First-principles data

[LAK on r2SCAN geometries] low-density amorphous structure of InGaZnO₄ at 5.53 grams per cubic centimetre, O atom (bonded to 2 Ga and 1 Zn; 3.12 Å from the defect) at an O vacancy (charge 0; the missing O was bonded to 1 In and 2 Ga; nearest metals Ga at 1.6 Å, In at 1.7 Å, Ga at 2.5 Å, Zn at 3.0 Å and Ga at 3.5 Å) (remark: such values missed their lab check; a learned potential made the glass): quadrupole coupling C_Q of ¹⁷O = 4.63 MHz